First-principles data

an isolated slab with 6 metal-atom layers built from bulk P21/c Hf0.5Zr0.5O2 in the (-111) orientation (Hf and Zr in alternate planes, with 2 H2O taken up on each face, doped with 1 Si for Hf per 44 Å² cell, dopants in the second cation layer at the face with the higher vacuum level before doping) was studied in r2SCAN+rVV10 (remark: not checked against measurements), where its site-averaged silicon effective coordination number equals 4.0, its avg. bond length (Si) equals 1.628 Å, its average atoms-in-molecules (AIM) charge on silicon equals 3.21 e and its mean per-bond change in bond vector at large distances from the dopants equals 0.03 Å.